Simulation summary

compound & space group & functional & result \\
\hline
barium palladium silver germanide Ba2Pd3AgGe4 & P-4m2 & r2SCAN & unscreened Drude plasma frequency ħω_p 4.32 eV; minimum principal-axis bare plasma energy ħω_p,min 2.90 eV; lowest-energy plasmon 11.96 eV; −ε1/ε2 at 633 nm 0.85; solar absorptance αs (opaque) 36 %; visible transmittance T_vis at a film thickness of 10 nm 43 % \\
erbium nickel carbide ErNiC2 & Amm2 & r2SCAN & PDOS(EF) of erbium 5d orbitals per eV per atom of Er 0.37; PDOS(EF) of nickel 3d orbitals per eV per atom of Ni 0.27; PDOS(EF) of carbon 2p orbitals per eV per atom of C 0.13 \\
chromium protactinium osmium oxide CrPaOsO6 & P-31c & r²SCAN+U & formation energy per atom -2.4 eV per atom \\
AlAsBr6 & C2/m & r²SCAN+rVV10 & avg. Bader vol. (Al) 5.4 Å3; avg. Bader vol. (As) 17.8 Å3; avg. Bader vol. (Br) 38.7 Å3 \\